First-principles data

## the reaction SiH3CH3* → CH3* + SiH3* on Co/Si-terminated CoSi(100) precovered with 1.3 iPr-amd per nm², 1.56 nm² cell, iPr-amd: N,N'-diisopropylacetamidinate
harmonic transition-state theory on r2SCAN+rVV10//rev-vdW-DF2 results
remark: the same calculation in rev-vdW-DF2 missed its lab check on clean surfaces' barriers; the barrier may be too high, as the path starts above the reactants' lowest state; the slab's lower magnetic state isn't used
log10 k_b (s⁻¹ per site, unit coverages) at 300 °C: 1.1
decadic logarithm of the reactive sticking coefficient at 300 °C in the absence of blocking by the layer: -1.7

## SiHCl3* → SiHCl2* + Cl* on Ni/Si-terminated NiSi(111) with 1.7 preadsorbed CH2CHCH2 per nm², supercell area of 1.16 nm²
harmonic transition-state theory on RPBE//rev-vdW-DF2 results
remark: the saddle is mainly another motion than the bond's breaking
log10 k_b (s⁻¹ per site, unit coverages) at 300 °C: -4.7

## dissociation of adsorbed CoH(PF3)4 into adsorbed Co(PF3)4 and H on the Co/Si-terminated CoSi2(110) surface
harmonic transition-state theory on RPBE//rev-vdW-DF2 results
log10 k_b (s⁻¹ per site, unit coverages) at 300 °C: 12.1
log10 of the reactive sticking coefficient at 300 °C: -15.6

## reaction Ru(PhEt)(chd)* → Ru(cyclo[CH2CHCHCHCHCH])(PhEt)* + H* on Ru(10-15), PhEt: ethylbenzene, chd: 1,3-cyclohexadiene
harmonic transition-state theory on optB88-vdW//rev-vdW-DF2 results
remark: the same calculation in rev-vdW-DF2 missed its lab check on barriers; an adsorbate's ring lies on the surface, and has nearly left its metal
log10 k_b (s⁻¹ per site, unit coverages) at 300 °C: 7.0

## Ir(cyclo[C(CH2)CHCHCHCH])(chd)* → Ir(chd)* + cyclo[C(CH2)CHCHCHCH]* on Ir(100), chd: 1,3-cyclohexadiene
harmonic transition-state theory on r2SCAN+rVV10//rev-vdW-DF2 results
remark: the same calculation in rev-vdW-DF2 missed its lab check on barriers; the barrier may be far too high, as the path may not begin at the reactant's lowest pose
log10 k_b (s⁻¹ per site, unit coverages) at 300 °C: -0.2

## the reaction SiH2Cl2* → SiHCl2* + H* on Si-terminated PtSi(011) (axes b < a < c) precovered with 3.8 CH3 per nm², 1.58 nm² cell
harmonic transition-state theory on RPBE//rev-vdW-DF2 results
log10 k_b (s⁻¹ per site, unit coverages) at 300 °C: 0.1
decadic logarithm of the reactive sticking coefficient at 300 °C in the absence of blocking by the layer: -8.5

## the reaction N2H4* → 2 NH2* on Mo(321) precovered with 2.7 CH2CHCH2 per nm², 1.11 nm² cell
harmonic transition-state theory on RPBE//rev-vdW-DF2 results
log10 k_b (s⁻¹ per site, unit coverages) at 300 °C: -13.7

## the reaction HI* → H* + I* on Si-terminated MnP-type RhSi(011) (axes b < a < c) precovered with 8.8 I per nm², 1.58 nm² cell
harmonic transition-state theory on rev-vdW-DF2 results
remark: this method missed its lab check on clean surfaces' barriers; the layer rearranges into a higher form than its reference, and a lower one may exist; the barrier may be too high, as the path starts above the reactants' lowest state; the barrier may be too low, as DFT didn't follow the whole path
log10 k_b (s⁻¹ per site, unit coverages) at 300 °C: 4.5